First-principles data

| compound | system | theory | remark | ¹¹⁵In NQCC (C_Q) [MHz] | η (EFG) |
|---|---|---|---|---|---|
| amorphous InGaZnO4 of low density (5.53 g/cm³) | In atom (bonded to 6 O; 3.98 Å from the defect) at an O vacancy holding one H (charge -1; as H on metal; the missing O was bonded to 4 In; nearest metals In at 1.9 Å, In at 2.0 Å, In at 2.5 Å, In at 2.7 Å and Ga at 3.6 Å) | r²SCAN | such values missed their lab check, which had only other elements; a learned potential made the glass; metals trap two of the electrons, and in HSE06 such forms are almost never as stable as charge +1; includes a lasting rearrangement of the glass | 176 | 0.54 |